DFT results

Task: estimate the a mean-field microkinetic model on optB88-vdW//rev-vdW-DF2 (worse than guessing on published processes) result for thermal ALD of WSi2 on Si-terminated tetragonal WSi2(112) from WBr5, then SiHCl3, then H2 (doses: 10 Pa for 2 s then 100 Pa for 10 s then 100 Pa for 10 s, with 5 s purges) (remark: this model missed its lab check; growth from the precursor alone may be false; some by-products' volatility is assumed; saturation is unsure, as dense layers rebuild the surface; etching; that may be false, as this functional puts deposition too far uphill).
Answer: net per-cycle Si growth at 300 °C -1.1 atoms/nm² and net per-cycle W growth at 300 °C -0.55 atoms/nm²